Computed values

r²SCAN+rVV10 predicts that a slab model of the orthorhombic Pca21 HfO2 (011) surface (free-standing, 8 cation layers) (uncapped film with its in-plane lattice relaxed, polar direction c, areas of the unrelaxed cut, sides named by that cut's polarization) (remark: not checked against measurements; the film left that phase as it relaxed, and what it became depends on the search) has a layer-averaged bond length for cation layer 1 (layer 1 at the positive polar face) of 2.100 Å, a layer-averaged bond length for cation layer 2 (layer 1 at the positive polar face) of 2.128 Å, a layer-averaged bond length for cation layer 3 (layer 1 at the positive polar face) of 2.114 Å, a layer-averaged bond length for cation layer 4 (layer 1 at the positive polar face) of 2.118 Å, a layer-averaged bond length for cation layer 5 (layer 1 at the positive polar face) of 2.118 Å and a layer-averaged bond length for cation layer 6 (layer 1 at the positive polar face) of 2.114 Å.